DFT results

Crystal  Symmetry  System  Functional  Remark  Substitutional energy [eV]
NbIr  Pmma  Zn substituting for Ir (site 1 of 2), 1 in 12  AM05  doubtful: it includes the strain energy of another functional's geometry  1.0
Mg2TiPd9  P4/mmm  W substituting for Ti, 1 in 4  HSE06 hybrid DFT  doubtful  2.2
A15 V3As  Pm-3n  Ti substituting for vanadium, 1 out of 24  HSE06 hybrid DFT  doubtful: it includes the strain energy of another functional's geometry  0.4
Zr2PtSi2  C2/m  Hf substituting for Zr, 1 out of 14  BEEF-vdW  doubtful: it includes the strain energy of another functional's geometry  0.2
MgZr4InC2  P-6m2  Si substituting for In, 1 out of 4  DFT-LDA  doubtful: it includes the strain energy of another functional's geometry  0.1
Hf3O  P6_322  N substituting for O, 1 out of 6  HSE06 hybrid DFT  -  1.5
Nb2Mn3Pt  R-3m  Ag substituting for Pt, 1 out of 4  r2SCAN meta-GGA  -  2.6
Ca6As3O2  Fmmm  Sb substituting for As (8-fold site), 1 out of 9  DFT-LDA  doubtful: it includes the strain energy of another functional's geometry  0.8
TiIrCoSi  F-43m  Ge substituting for Si, 1 out of 8  DFT (PBEsol)  not the ground state  0.7
Ag8As  I4/mmm  Li substituting for Ag (next to 11 Ag and 1 As), 1 out of 24  DFT (PBEsol)  -  -0.7
Hf3AlN  Cmcm  Cd substituting for Al, 1 out of 6  DFT (PBEsol)  -  1.0
Ca2Au3Bi  P6/mmm  Na substituting for Ca (next to 12 Au and 2 Ca), 1 out of 12  DFT-LDA  doubtful: it includes the strain energy of another functional's geometry  2.1